Simulation summary

Compound, Space group, System, Method, Remark, Result
BiNaKRb, "F-43m, cubic", -, MACE-MPA-0 (machine-learned potential), -, volume per atom 36.9 Å³ per atom
Zn2Sn2P3Sb, C2, -, PBEsol+D3(BJ), -, formation enthalpy -0.08 eV atom⁻¹
CdCo3O4, P-4m2, -, HSE06, not the ground state, lowest q = 0 optical phonon frequency ν_opt (minus sign if imaginary) 73.73 1/cm
TaFeNiAl, F-43m, -, r²SCAN, -, volume per atom 13.2 Å³ per atom
Ru3ZrB, "Pm-3m, cubic", -, HSE06, without LO-TO splitting, highest phonon wavenumber at q = 0 (without LO–TO splitting) 650 1/cm
Ir3W, "Pm-3m, cubic", -, MS-B86bl, -, density of states within about 0.2 eV of the Fermi energy 0.658 states/eV per atom; average v_F 4.776 10⁵ m/s
B2AsSb, "R3m, rhombohedral", +3% uniaxial strain parallel to [1-100], PET-MAD-S 1.6 (machine-learned potential), -, volume per atom 16.2 Å³ per atom
V4IBr7, P3m1, -, MACE-MPA-0+D3(BJ) (machine-learned potential), not the ground state, polycrystalline shear modulus in the Voigt-Reuss-Hill approximation 13.79 GPa; polycrystalline Young's modulus (Hill) 32.17 GPa; highest Γ-point phonon frequency of the simulation cell 235.5 1/cm; alloy formation enthalpy from the P-3m1 parent compounds VI2 and VBr2 10.32 meV/atom; Poisson's ratio (Hill) 0.166